Calculated properties

1. hydroxylated bixbyite Y<sub>2</sub>O<sub>3</sub>(111) (3.1 bridging OH nm⁻²), reaction O-H* + TiCl4 → O-TiCl3* + HCl (first ligand exchange), surface supercell of 1.94 nm²: RPBE//r2SCAN+rVV10 (remark: r2SCAN+rVV10 missed its lab check on barriers; a lower path may exist) activation barrier (from the adsorbed state) 0.71 eV, transition-state energy (relative to the separated reactants) -0.50 eV, reverse barrier (from the adsorbed products) 0.06 eV